First-principles data

Q: What does r²SCAN give for a Ga atom (bonded to 4 O; 4.00 Å from the defect) at an O vacancy (charge 0; the missing O was bonded to 3 Ga; nearest metals Ga at 1.5 Å, Ga at 1.6 Å, Ga at 2.1 Å, Ga at 3.2 Å and Ga at 3.4 Å) in amorphous-phase Ga2O3 (remark: not checked against measurements; a learned potential made the glass; with the core hole its sign may differ)?
A: The initial-state contribution to the Ga 1s binding energy shift from the average over Ga atoms in the defect-free film is -0.23 eV and the ΔE_B(Ga 1s, initial state) with respect to the same site in the defect-free cell is -0.06 eV.

Q: What does r²SCAN give for a Ga atom (bonded to 4 O; 3.52 Å from the defect) at an O vacancy (charge 0; the missing O was bonded to 2 Ga and 2 Zn; nearest metals Zn at 1.6 Å, Zn at 1.6 Å, Ga at 1.9 Å, Ga at 2.5 Å and Ga at 3.5 Å) in a-Ga-Zn-O (cation ratio Ga:Zn = 2:1) (remark: not checked against measurements; a learned potential made the glass; with the core hole its sign may differ)?
A: The initial-state contribution to the Ga 1s binding energy shift from the average over Ga atoms in the defect-free film is -0.08 eV and the ΔE_B(Ga 1s, initial state) with respect to the same site in the defect-free cell is 0.15 eV.

Q: What does r²SCAN give for a Ga atom (bonded to 4 O; 3.05 Å from the defect) at interstitial H (charge -1; as a hydroxyl; nearest metals Ga at 2.4 Å, In at 2.5 Å, In at 2.6 Å, Ga at 3.1 Å and In at 3.2 Å) in amorphous In-Ga oxide (In:Ga = 1:1) (remark: not checked against measurements; a learned potential made the glass; metals trap two of the electrons, and in HSE06 such forms are almost never as stable as charge +1; includes a lasting rearrangement of the glass; without the cell's charged background, about 0.2 eV higher per unit of positive charge; with the core hole its sign may differ)?
A: The initial-state contribution to the Ga 1s binding energy shift from the average over Ga atoms in the defect-free film is 0.06 eV and the ΔE_B(Ga 1s, initial state) with respect to the same site in the defect-free cell is -0.15 eV.

Q: What does r²SCAN give for a Ga atom (bonded to 5 O; 3.05 Å from the defect) at interstitial H (charge +1; as a hydroxyl; nearest metals Ga at 2.4 Å, In at 2.6 Å, Ga at 2.7 Å, Ga at 3.1 Å and Ga at 3.2 Å) in amorphous In-Ga-Zn oxide (In:Ga:Zn = 3:2:1) (remark: not checked against measurements; a learned potential made the glass; includes a lasting rearrangement of the glass; without the cell's charged background, about 0.2 eV higher per unit of positive charge; with the core hole its sign may differ)?
A: The initial-state contribution to the Ga 1s binding energy shift from the average over Ga atoms in the defect-free film is 0.09 eV and the ΔE_B(Ga 1s, initial state) with respect to the same site in the defect-free cell is 0.09 eV.